Simulation summary

## monoclinic HfO2(001) after fluorination, with 7.6 F atoms/nm² in bridge sites, surface Hf atom (bonded to 4 O and 2 F, and to Cl of the adsorbate; 1.0 Å below the adsorbate-free surface's top heavy atom) beside intact adsorbed MoO2Cl2, surface coverage 0.95 nm⁻²
PBEsol ΔSCF on r2SCAN+rVV10 geometries results
remark: its lab check passed, but had no case like this; one of several forms of this termination; the surface is metastable, as it has a lower form; partly dissociated, with a bond stretched by over 18%; its calibration, in a metal, may not carry over; less sure for a transition metal in a compound
core-level Hf 4f7/2 binding energy (from the vacuum level of the adsorbate-free surface, calibrated to one measured line): 22.71 eV